Compound  Space group  Case  Functional  Remark  Isotropic ²⁷Al HFCC [MHz]  ²⁷Al anisotropic hyperfine constant b (A∥ = a + 2b) [MHz]
wurtzite aluminum nitride  P6_3mc  phosphorus replacing aluminum, charge -1, spin 1/2, about Cs symmetry, nucleus: Al with 4 N at 1.88 to 1.90 Å, 5.03 Å from the atom with the most spin, mean of 2 alike  HSE06 hybrid DFT  this charge is never the stable one; the isotropic part lacks core polarization  9.65  0.66
alpha-Al2O3  R-3c  N on O's site, charge +2, spin 1/2, about C1 symmetry, nucleus: Al with 5 O at 1.85 to 1.99 Å and 1 N at 1.96 Å, 1.96 Å from the atom with the most spin  r2SCAN on HSE06 geometries  the isotropic part lacks core polarization  -20.8  0.39